First-principles data

Q: What does GGA-PBEsol give for Br substituting for Se in Cu3AsSe4 (space group P-43m) (1 in 16)?
A: The density of states within about 0.4 eV of the Fermi level is 0.461 states/eV per atom.

Q: What does N12 give for HfZrNi3 (space group Cmc21)?
A: The density of states within about 0.4 eV of the Fermi level is 0.964 states/eV per atom and the energy of mixing from Zr2Ni3 and Hf2Ni3 in the Cmce structure is 0.682 meV/atom.

Task: estimate the LDA result for ordered InAs0.25Sb0.75 (space group P3m1).
Answer: density of states within about 0.4 eV of the Fermi level 0.067 states/eV per atom

Task: estimate the GGA-PBEsol result for Al_Ga (next to 3 P) in B2Ga3P3Sb2 (space group R3m) (8.33% Al doping) (remark: doubtful: differences from other cells or methods may come from unequal k-meshes, smearings or other settings).
Answer: density of states within about 0.4 eV of the Fermi level 0.144 states/eV per atom